First-principles data

HSE06 run on Cs4Sr2Cl4IBr3 (Amm2, #38) finished: mean electron mass = 0.38 electron masses
MVS run on intermetallic Co4Ga3Sn (R-3m, #166) finished: density of states within about 0.2 eV of the Fermi level = 0.400 states/eV per atom, spin polarisation near the Fermi level = 16.22 %, largest spin moment on one atom = 0.795 μB
PET-MAD-S 1.6 (machine-learned potential) run on intermetallic Hf6SnBi2 (P-62c, #190) finished: elastic Debye temperature = 219.7 K
PET-OMat-S (machine-learned potential) run on intermetallic NiPd3InBi (P3m1, #156) finished: lowest optical phonon at the zone centre (negative if imaginary) = 40.67 cm⁻¹
PBEsol run on Hf2VIn (P4/mmm), +0.5% biaxial strain in the (001) plane finished: volume = 19 Å³ per atom
PBEsol run on intermetallic NbAuGa (P-6m2, #187), keeping the ZrAuGa lattice finished: mean distance to the nearest neighbour = 2.653 Å, mean distance from the Nb site to its 14 nearest neighbours = 3.056 Å
LDA run on Ba4Ca2SnGeTe8 (C2/m, #12), applied [001]–[010] shear of +3% (remark: doubtful) finished: hole mass (harmonic mean over directions) = 0.830 m_e
LDA run on HfH2S2 (C2/m, #12) (remark: doubtful) finished: hole mass (harmonic mean over directions) = 0.356 m_e
PBEsol run on ordered Hf0.75Zr0.25O2 (I-42m, #121), biaxially strained by +2% in the (001) plane (remark: doubtful: two programs disagree under PBEsol) finished: hole mass (harmonic mean over directions) = 1.414 m_e
r²SCAN run on SrRuTeO6 (P-31c) finished: volume = 14 Å³ per atom
HLE17 run on indium aluminum selenide (InAlSe3) (Cmc21, #36), biaxially strained by +1.5% in the (010) plane finished: calculated band gap = 1.4 eV
HSE06 run on Tl2CdGeO4 (I-4, #82) (remark: doubtful: it relaxed to a cell whose proportions differ from the given one's by over 8%) finished: calculated band gap = 3.1 eV